Simulation summary

With DFT (r2SCAN), we obtain for Bi-doped 4H-SiC (P6₃mc, 1.3×10²¹ cm⁻³, 2.78% of C sites substituted) (ordered neutral h-site dopants, 4 Si neighbors, undoped-host lattice (r2SCAN), site sym. 3m, w/o SOC) (remark: not checked against measurements; another form is close in energy, and other methods may prefer it; one dopant per cell can't show mixed charge states) a number of free electrons per dopant atom of 1.
With r2SCAN+rVV10, we obtain for the reaction Mo(MeCp)(CO)2(NO) → O* + C8H7MoNO2* (Mo(MeCp)(CO)2(NO) = dicarbonyl(methylcyclopentadienyl)(nitrosyl)molybdenum) at a full inhibitor layer of acetic acid (bound by AcOH → C2H3O2* + ½ H2; 7.4 per nm²), less one molecule per cell, on bare W(110) (1.48 nm² cell) (remark: not checked against measurements; a product has no bond to the surface, and might desorb; its electronic state is in doubt) an energy of the adsorbed products relative to the separated reactants of -1.36 eV.
With DFT (r2SCAN), we obtain for the hcp Ru(0001) / 4 atomic planes of fcc Rh(111) / hcp Ru(0001) junction (bottom layer first, strain at most 0.4%, close-packed rows parallel) (remark: an idealized interface) a Bader charge per area on the lower Ru (positive = electron loss) of 1.2 e/nm², a net charge per unit area of the Rh from Bader analysis of -2.4 e/nm² and a Q_Bader/A of the upper Ru of 1.2 e/nm².
With r2SCAN+rVV10, we obtain for the reaction O-H* + Zr(NMe2)4 → O-Zr(NMe2)3* + HNMe2 (Zr(NMe2)4 = tetrakis(dimethylamido)zirconium) at a full inhibitor layer of acetic acid (bound by AcOH + OH* → C2H3O2* + H2O; 4.5 per nm²), less one molecule per cell, on hydroxylated monoclinic ZrO2(-111), with 4.5 bridging OH per nm² (1.33 nm² cell) (remark: an unconfirmed saddle) a Bader charge on the reacting O atom in the transition state of -1.30 e, a Bader charge on the reacting H atom in the transition state of 0.59 e, a Bader charge on the reacting Zr atom in the transition state of 2.40 e and a Bader charge on the reacting N atom in the transition state of -1.25 e.
Calculations on a Zn atom (bonded to 4 O at 1.87 to 2.10 Å) in amorphous In-Ga-Zn oxide (In:Ga:Zn = 2:1:1) (defect-free, quenched sample 5) with DFT (r2SCAN) (remark: such values missed their lab check; a learned potential made the glass) yield a ⁶⁷Zn C_Q of -21.5 MHz and an EFG tensor asymmetry of 0.72.
Calculations on a Ga atom (bonded to 5 O; 3.78 Å from the defect) at an O vacancy holding two H (charge +2; as one H on metal and a hydroxyl; the missing O was bonded to 2 In and 1 Ga; nearest metals Ga at 1.8 Å, In at 2.1 Å, In at 3.0 Å, Ga at 3.7 Å and Ga at 3.7 Å) in non-crystalline InGaZnO4 with DFT (r2SCAN) (remark: not checked against measurements; a learned potential made the glass; without the cell's charged background, about 0.2 eV higher per unit of positive charge; with the core hole its sign may differ) yield an initial-state chemical shift of the Ga 1s binding energy from its mean in the defect-free film of 0.16 eV and an initial-state Ga 1s core-level binding energy shift relative to the same atom in the defect-free structure of 0.11 eV.
Calculations on the reaction Si-O + H2O → Si-OH + H-O of one molecule with one Si-O bond in porous OSG (SiCOH) network of composition Si27C18O45H54 with three Si atoms for every two methyl groups (at one 1.63 Å bond selected for a low product energy, attacked Si coordinated by 3 O and 1 C, leaving O by 2 Si, Si–O–Si angle 160°) with transition-state theory on r2SCAN+rVV10 (remark: not checked against measurements; the glass is a bond-switching model; may be several orders of magnitude too high; rough, as the saddle's unstable mode wasn't resolved; no tunnelling or back reaction) yield a log10 of the rate constant in s⁻¹ from the pre-reaction complex at 25 °C of -16.5 and a log10 of the reaction rate per bond in s⁻¹ at 25 °C, in equilibrium with the gas at 1 bar of -19.3.
With TASK, we obtain for near-interfacial H_i defect in an a-HfO2/a-In3GaZn2O8 stack (d = 0.6 Å from interface 1 into a-HfO2, bonding: 1 O (q = +1), 2 Hf + 1 Zn (q = -1)) (remark: one site in one model; shallow levels aren't counted) a charge state stable throughout the band gap of amorphous In3GaZn2O8 of 1 e.
With HSE06 on r2SCAN+rVV10 geometries, we obtain for germanium-doped tetragonal-phase ZrO2 (P42/nmc), doping level 6.25% of cation sites (coherent with the (111) plane of the polar phase at +1% biaxial strain, in its own most stable orientation, one SQS supercell (Zr30Ge2O64)) (remark: not checked against measurements) a ΔE_HOMO relative to the polar Pca2_1 film, aligned at the anions of -0.11 eV and a CBM relative to the polar Pca21 film's CBM, anion-aligned of 0.23 eV.
With CCSD(T)//ωB97X-D3(BJ), we obtain for Br⁺ fragment ion production via e⁻ + OsBr4 → OsBr3 + Br⁺ + 2e⁻ in the gas phase (remark: not checked against measurements; a ground state's spin is unsure) a 0 K thermochemical limit for the reaction of 14.16 eV.
With rev-vdW-DF2, we obtain for the reaction of adsorbed cyclo[C(CC)CCHCHCHCH] with adsorbed O to adsorbed cyclo[C(CC)CCCHCHCH] and OH on Ru(10-15) (remark: not checked against measurements) a ΔE of reaction with adsorbates at infinite separation of 0.42 eV.
Calculations on the gas-phase dissociative ionization e⁻ + Se(iPr)Cl → SeCl⁺ + iPr + 2 e⁻ with PBE0-D3(BJ)//ωB97X-D3(BJ) (remark: not checked against measurements) yield a 0 K thermochemical limit for the reaction of 11.75 eV.
With harmonic transition-state theory on rev-vdW-DF2, we obtain for the reaction Cu(acac)2* → Cu(acac)* + acac* on Al-terminated θ-CuAl2(001) precovered with 10.9 O per nm² (1.83 nm² cell, acac: acetylacetonate) (remark: this method missed its lab check on clean surfaces' barriers; the layer has a lower arrangement that the search missed; the surface itself rearranges; counts from the reactant's rearranged layer; the top may be too high, as its layer is in a higher form than the reactant's; only an estimate, as no saddle converged; further bonds break past the saddle) a decadic logarithm of the reactive sticking coefficient at 300 °C in the absence of blocking by the layer of 0.0.
Calculations on the reaction Si-C + H2O → Si-OH + H-C of one molecule with one Si-C bond in amorphous Si40O40N18C10H14 cell representing SiOCN with 11 at.% H (scission of one 1.98 Å bond chosen for its low-lying transition state, with 3 O and 1 C around the attacked silicon and 2 H and 2 Si around the leaving carbon, whose other bonds lie 101°, 102° and 140° from it) with PBE0-D3(BJ) on r2SCAN+rVV10 geometries (remark: not checked against measurements; the glass is a bond-switching model) yield a pre-reactive complex energy relative to the separated reactants (free molecule and empty glass) of 0.17 eV.
Calculations on the gas-phase dissociation allyl⁺ → C2H3⁺ + CH2 (parent molecule: allyl radical) with ωB97M-V//ωB97X-D3(BJ) (remark: not checked against measurements) yield a dissociation energy (T = 0 K) of 5.78 eV.
With rev-vdW-DF2, we obtain for a vacancy of Se in free-standing monolayer SnSe (puckered) (remark: one charge is never the lowest in HSE06 (negative U); an unsure charge correction; such values missed their lab check) a double acceptor level (−/2−) above Ev of 1.08 eV, a double acceptor level (−/2−) below Ec of -0.07 eV and a defect level ε(-1/-2) with respect to the vacuum level of -3.45 eV.
Calculations on loss of H⁺ from gas-phase CF3OCHF2⁺ leaving neutral CF3OCF2 (parent molecule: difluoromethyl trifluoromethyl ether) with ωB97M-V//ωB97X-D3(BJ) (remark: not checked against measurements; the ion is at best metastable) yield a dissociation energy (T = 0 K) of 5.34 eV.
Calculations on the gas-phase reaction e + Ag(C2H4) → C2H4⁺ + Ag + 2e with ωB97M-V//ωB97X-D3(BJ) (remark: not checked against measurements) yield a 0 K thermochemical limit for the reaction of 10.32 eV.
With optB88-vdW//r2SCAN+rVV10, we obtain for the reaction O-H* + HfCl4 → O-HfCl3* + HCl at a full inhibitor layer of acetylacetone (enol) (bound by Hacac + OH* → C5H7O2* + H2O; 2.5 per nm²), less one molecule per cell, on native-oxide model for ruthenium consisting of a disordered RuO2 layer on Ru(0001) with 3.8 OH per square nanometre (surface cell area 1.57 nm²) (remark: not checked against measurements; an unconfirmed saddle; its electronic state is in doubt; one patch of a glass that a learned potential made) a transition-state energy referenced to the reactants at infinite separation of -1.81 eV, an activation energy Ea referenced to the adsorbed state of 0.14 eV and a shift of the transition-state energy by the inhibitor, inhibited less uninhibited surface, each at its best site of -0.91 eV.
Calculations on interstitial B in Ag (space group Fm-3m) with DFT (r2SCAN) (remark: not checked against measurements) yield a ΔEf relative to the most stable B site of 0.00 eV.
Calculations on the aqueous oxidation of the Si-Si bond of SiHF-Si on an edge of a ten-atom cage cut from silicon and capped with H, as on a (100) face (a cluster model of silicon) by peracetic acid (reactants plus 3 explicit H2O, etchant conc. 1 M, multistep oxidative route) with ωB97M-V/SMD//B3LYP-D4 (remark: this method missed its lab check; a structure keeps a stray imaginary mode) yield a Gibbs energy of activation at 25 °C taken as the largest increase from the reactants or any preceding minimum of 66.3 kJ mol⁻¹, a log10 of the Eyring rate constant per bond (s⁻¹) at 25 °C and 1 M etchant of 1.2 and a log10 of the dilute-limit bimolecular TST rate constant per bond in M⁻¹ s⁻¹ at 25 °C of 1.2.
With rev-vdW-DF2//r2SCAN+rVV10, we obtain for the reaction Y* + 3 F* + 2 C2H6(g) → Y vacancy + YF(C2H5)2(g) + 2 HF(g) at a top Y atom (originally bonded to 8 F) on (010) YF3 surface (1.66 nm² supercell) (remark: r2SCAN+rVV10 missed its lab check on which materials etch) an overall reaction energy per removed atom of 10.93 eV.
With ωB97M-V//ωB97X-D3(BJ) (ωB97X-V for some structures), we obtain for the gas-phase reaction RuO4 + SiH3NHSiH3 → RuO3(N(SiH3)2)(OH) (second reactant: a molecular model of an imide bridge; surface modeled: silicon nitride) (remark: not checked against measurements; a species has a lower, rearranged form) an enthalpy change of the reaction at 298 K of 111.2 kJ mol⁻¹, a ΔG of reaction at 100 °C and 1 bar of 173.2 kJ mol⁻¹, a ΔG of reaction at 200 °C and 1 bar of 189.4 kJ mol⁻¹, a ΔG of reaction at 300 °C and 1 bar of 205.2 kJ mol⁻¹ and a ΔG of reaction at 400 °C and 1 bar of 220.7 kJ mol⁻¹.
With ωB97M-V//PBE0-D3(BJ), we obtain for gaseous Ru(PhEt)(tBu-dad) (PhEt: ethylbenzene, tBu-dad: 1,4-di-tert-butyl-1,4-diazabutadiene) a ground-state spin multiplicity of 1.
With DD-PBE0 on HSE06 geometries, we obtain for a magnesium–nitrogen defect pair (Mg_{Si}–N_{O}) in α-quartz SiO2 (charge 0, spin 1/2, about C1 symmetry, nucleus: O with 1 Si at 1.56 Å and 1 Mg at 1.85 Å, 2.85 Å from the atom with the most spin) a ¹⁷O isotropic hyperfine coupling constant of -3.49 MHz, an A_dip(¹⁷O) (A∥ = A_iso + 2A_dip) of -2.40 MHz, a ¹⁷O CQ of -2.50 MHz and a Voronoi atomic spin population ρ of 0.012 electrons.
Calculations on the reaction SiH2Cl2(g) + H* → SiH2Cl* + HCl(g) (exchange with a surface group; the two bonds swap partners) at a surface C atom on 4H-SiC(000-1) surface covered with H atoms (cell area 0.98 nm²) with transition-state theory on HSE06-D3(BJ)//r2SCAN+rVV10 with a CCSD(T) cluster correction (remark: not checked against measurements) yield a log10 of the number of barrier crossings per second per free site from the gas at 1 Torr and 1100 °C of -6.6, a log10 of the number of barrier crossings per second per free site from the gas at 1 Torr and 1350 °C of -5.2, a log10 of the number of barrier crossings per second per free site from the gas at 1 Torr and 1600 °C of -4.2 and a decadic logarithm of the unimolecular rate constant (s⁻¹) for reaction of the adsorbed complex at 1100 °C of 2.2.
With rev-vdW-DF2//r2SCAN+rVV10, we obtain for the reaction 1/2 Br2(g) → Br(surface) on Mo(110) slab, initially bare, with Br surface coverage of 1.2 atoms per square nanometre (0.84 nm² supercell) (remark: r2SCAN+rVV10 missed its lab check) an average ΔE of reaction over the coverage range from zero to the present coverage of -2.82 eV.
Calculations on an H on metal at an O vacancy holding one H (charge +1) in amorphous gallium zinc oxide with an atomic Ga:Zn ratio of 5:1 with DFT (r2SCAN) (remark: such values missed their lab check, which had only other elements; a learned potential made the glass; some sites include a lasting rearrangement of the glass) yield an absolute ²H quadrupole coupling constant C_Q, averaged over 6 sites of 0.080 MHz, a lowest absolute value of C_Q(²H) across 6 sites of 0.060 MHz, an unsigned quadrupolar coupling C_Q of the ²H nucleus, greatest value among 6 sites of 0.106 MHz and a variability (1 SD) in the magnitude of the ²H QCC (C_Q) across 6 sites of 0.016 MHz.
Calculations on the elementary step CH3NH2* + * → CH3* + NH2* on Si-terminated TiSi2(111) in the C54 phase with rev-vdW-DF2 (remark: this method missed its lab check) yield an energy barrier for the surface reaction from the adsorbed initial state of 1.83 eV and an apparent activation energy relative to the gas-phase reactant of 0.97 eV.
Calculations on a selenium substitutional on nitrogen in beta-Si3N4 (on N bonded to 3 Si at 1.73 Å on average, magnetization 1 μB per cell at charge 0 and 0 μB per cell at charge -1) with DFT (r2SCAN) (remark: one charge is never the lowest (negative U); such energies were too low in their lab check) yield a vertical luminescence energy for conduction-band electron capture, initial defect charge 0 of 0.66 eV, a vertical photoionization energy for electron emission from charge state -1 of 3.19 eV, an Eem for hole capture at q = -1 (vertical, if radiative) of 1.80 eV and a vertical photoionisation energy for hole release from charge state 0 of 4.33 eV.
With RPA+rSE@PBEsol//r2SCAN+rVV10, we obtain for HF adsorbed on a freestanding MoS2 monolayer with one S vacancy per 16 top-layer S sites (molecular adsorption, coverage 0.72 nm⁻²) (remark: not checked against measurements; probably bound too strongly, as single excitations are large) a ΔE_ads (negative means binding) of -0.17 eV.
Calculations on the reaction Cu(HCOO)* + Cl* + HCOOH(g) → Cu(HCOO)2* + HCl(g) at a top Cu atom (originally bonded to 4 Cl) on CuCl2(001) (1.67 nm² cell) with HSE06-D3(BJ)//r2SCAN+rVV10 (remark: not checked against measurements; a lower magnetic state may exist; a state may be metastable) yield a reaction energy for uptake of the ligand of 0.61 eV.